Calculated properties

Formula; Symmetry; Functional; Result; expt.
Ba₂(TeO₂)(TeO₃); Pm, #6; r2SCAN; "refractive index with the optical electric field at polar angle 8° from the z-axis and azimuthal angle 180° from the x-axis 1.911; refractive index n_b (E ∥ b) 1.999; refractive index with the optical electric field at polar angle 82° from the z-axis and azimuthal angle 0° from the x-axis 2.025"; -
BaV₂F₁₂; C2, #5; r²SCAN and r²SCAN+rVV10; "refractive index with the optical electric field at polar angle 22° from the z-axis and azimuthal angle 0° from the x-axis 1.578; refractive index with the optical electric field at polar angle 68° from the z-axis and azimuthal angle 180° from the x-axis 1.581; refractive index n_b (E ∥ b) 1.585"; -
Na₂MgSiO₄; Pc, #7; r2SCAN; "refractive index with the optical electric field at polar angle 2° from the z-axis and azimuthal angle 180° from the x-axis 1.547; refractive index with the optical electric field at polar angle 88° from the z-axis and azimuthal angle 0° from the x-axis 1.556; refractive index n_b (E ∥ b) 1.558"; Na2MgSiO4 (isometric): refractive index 1.523 (at 589 nm)
WMo2Se2S4; P3m1; r2SCAN; "n_o 3.782; index of refraction for c-polarized light 2.284"; -
CaMg2BiP; P3m1; r²SCAN and r²SCAN+rVV10; "n_o 2.968; index of refraction for c-polarized light 3.010"; -
ZnIn₂GeN₄; I-42m, #121; r2SCAN; "n_o 2.651; index of refraction for c-polarized light 2.645"; -
BaSnTeO₆; P312, #149; r2SCAN; "n_o 1.838; index of refraction for c-polarized light 1.710"; -
Cu₂Ga₂Te₃S; C2, #5; r²SCAN and r²SCAN+rVV10; "refractive index with the optical electric field at polar angle 20° from the z-axis and azimuthal angle 0° from the x-axis 3.244; refractive index n_b (E ∥ b) 3.251; refractive index with the optical electric field at polar angle 70° from the z-axis and azimuthal angle 180° from the x-axis 3.308"; -
defect chalcopyrite CdAl₂Te₄; -; r²SCAN and r²SCAN+rVV10; "n_o 2.681; index of refraction for c-polarized light 2.671"; -
tin monoxide (SnO); Pca2₁, #29; r²SCAN and r²SCAN+rVV10; "refractive index for light polarized along the a axis 2.488; refractive index n_b (E ∥ b) 2.466; index of refraction for c-polarized light 2.504"; SnO (P4/nmm): refractive index 2.78 (at 589 nm)
W₃Se₄S₂; P-6m2, #187; r2SCAN; "n_o 3.705; index of refraction for c-polarized light 2.302"; -
Li3AlF6; Pna21; r2SCAN; "refractive index for light polarized along the a axis 1.385; refractive index n_b (E ∥ b) 1.391; index of refraction for c-polarized light 1.394"; refractive index 1.3714
molybdenum disulfide (MoS₂); P-6m2, #187; r²SCAN and r²SCAN+rVV10; "n_o 3.652; index of refraction for c-polarized light 2.018"; "MoS2 (2H, P63/mmc): refractive index 4.336 (at 852 nm, in the basal plane); MoS2 (hexagonal, P63/mmc): refractive index 4.7 (at 589 nm, single value for anisotropic crystal)"
GaSiPS; P3m1, #156; r2SCAN; "n_o 2.819; index of refraction for c-polarized light 2.331"; -
CdZnGe2P4; I-4; r2SCAN; "n_o 3.272; index of refraction for c-polarized light 3.316"; -
KZnSb; P-6m2, #187; r²SCAN and r²SCAN+rVV10; "n_o 3.424; index of refraction for c-polarized light 2.049"; -